## CaSeO3 [P21/c]
DFT (r2SCAN) results
ΔHf: -2.0 eV/atom

## Nb6PtIn [Pm-3]
DFT (r2SCAN) results
ΔHf: -0.2 eV/atom